Computed values

Crystal & Space group & Case & Method & Remark & Algebraically smallest eigenvalue of P_ij, the elastic dipole tensor, in the 0 charge state (positive if the crystal expands) [eV] & Intermediate eigenvalue of the elastic dipole tensor in charge state 0 (positive for lattice expansion) [eV] & Largest principal value of the elastic dipole tensor in charge state 0 (positive for lattice expansion) [eV] \\
\hline
HfO2 & Pca21 & Ta on Hf's site next to interstitial H, in its lowest form at each charge & HSE & not checked against measurements & -4.4 & -1.2 & 0.9 \\